{"compound": "Ga2AlP3", "space_group": "Cm", "method": "revTPSS", "remark": "doubtful: it includes the strain energy of another functional's geometry", "E − E(Imm2 ordering) [meV atom⁻¹]": -0.198}
{"compound": "Ga3PAs2", "space_group": "Cc", "method": "WC", "remark": "doubtful: it includes the strain energy of another functional's geometry", "E − E(Imm2 ordering) [meV atom⁻¹]": 4.611}
{"compound": "Ta3NbN4", "space_group": "C2/c", "method": "SCAN", "remark": "doubtful: it includes the strain energy of another functional's geometry", "E − E(Imm2 ordering) [meV atom⁻¹]": -1.747}
{"compound": "Ga3P2As", "space_group": "Cc", "method": "GFN1-xTB (tight binding)", "E − E(Imm2 ordering) [meV atom⁻¹]": 0.106}
{"compound": "Sr6SnGeO2", "space_group": "Pmma", "system": "Pmma order with 67% unlike pairs", "method": "DFT-PBEsol", "E − E(Imm2 ordering) [meV atom⁻¹]": -0.353}
{"compound": "GeSc2Se2Te2", "space_group": "P1", "method": "optB88-vdW", "remark": "doubtful: it includes the strain energy of another functional's geometry", "E − E(Imm2 ordering) [meV atom⁻¹]": 30.03}
{"compound": "SrPbRu2O6", "space_group": "Pmma", "system": "Pmma order with 33% unlike pairs", "method": "DFT-PBEsol", "remark": "doubtful: it includes the strain energy of another functional's geometry", "E − E(Imm2 ordering) [meV atom⁻¹]": 1.956}
{"compound": "MgZnHgTe3", "space_group": "C222", "method": "DFT-PBE", "remark": "doubtful: it includes the strain energy of another functional's geometry", "E − E(Imm2 ordering) [meV atom⁻¹]": 0.562}
{"compound": "Fe3CoB4", "space_group": "C2221", "method": "DFT-PBE", "remark": "doubtful: it includes the strain energy of another functional's geometry", "E − E(Imm2 ordering) [meV atom⁻¹]": 10.68}
{"compound": "SnGeSi4", "space_group": "C2221", "method": "DFT (LDA)", "remark": "doubtful: it includes the strain energy of another functional's geometry", "E − E(Imm2 ordering) [meV atom⁻¹]": -8.400}
{"compound": "Zn5S2SeTe2", "space_group": "F222", "method": "Stillinger-Weber (force field)", "E − E(Imm2 ordering) [meV atom⁻¹]": 0.992}
{"compound": "GaAl2Sb3", "space_group": "Cm", "method": "DFT-PBEsol", "E − E(Imm2 ordering) [meV atom⁻¹]": -0.163}
{"compound": "Al2GaP3", "space_group": "Cm", "method": "PET-OMat-S (machine-learned potential)", "E − E(Imm2 ordering) [meV atom⁻¹]": -0.331}
{"compound": "MgZn2O3", "space_group": "Cm", "method": "rigid-ion Morse (force field)", "E − E(Imm2 ordering) [meV atom⁻¹]": 0.564}
{"compound": "BaSrZr2O6", "space_group": "P4/mmm", "system": "P4/mmm ordered phase, 33% dissimilar pairs", "method": "CHGNet 0.3.0+D3(BJ) (machine-learned potential)", "remark": "doubtful: the cells may differ in a second way, such as a distortion that only some of them made, so their differences needn't come from the stated change", "E − E(Imm2 ordering) [meV atom⁻¹]": 15.29}
{"compound": "Sc2GaAl2Sb5", "space_group": "Cm", "system": "Cm order with 50% unlike pairs", "method": "LAK", "remark": "doubtful: it includes the strain energy of another functional's geometry", "E − E(Imm2 ordering) [meV atom⁻¹]": 2.395}
{"compound": "Ga2AlN3", "space_group": "Cm", "method": "DFT-PBEsol", "E − E(Imm2 ordering) [meV atom⁻¹]": 1.479}
{"compound": "HfNb3N4", "space_group": "C2/c", "method": "PW91", "remark": "doubtful: it includes the strain energy of another functional's geometry", "E − E(Imm2 ordering) [meV atom⁻¹]": -5.957}
{"compound": "MgAl2ZrO6", "space_group": "Pmma", "system": "Pmma order with 33% unlike pairs", "method": "MACE-MPA-0 (machine-learned potential)", "E − E(Imm2 ordering) [meV atom⁻¹]": 29.98}
{"compound": "In2Ga2AlN5", "space_group": "I-4m2", "method": "DFT-r2SCAN", "remark": "doubtful: it includes the strain energy of another functional's geometry", "E − E(Imm2 ordering) [meV atom⁻¹]": 2.519}
{"compound": "Hg3S2Se", "space_group": "Cc", "method": "DFT-PBEsol", "E − E(Imm2 ordering) [meV atom⁻¹]": -0.242}
{"compound": "Ti3MoN2", "space_group": "C222", "method": "DFT-r2SCAN", "remark": "doubtful: it includes the strain energy of another functional's geometry", "E − E(Imm2 ordering) [meV atom⁻¹]": 7.219}
{"compound": "SnGe2C3", "space_group": "Cc", "system": "Cc-type ordering", "method": "DFT-PBEsol", "E − E(Imm2 ordering) [meV atom⁻¹]": -1.837}
{"compound": "SbNbCl4I4", "space_group": "Pmmm", "method": "SCAN", "remark": "doubtful: it includes the strain energy of another functional's geometry", "E − E(Imm2 ordering) [meV atom⁻¹]": 48.47}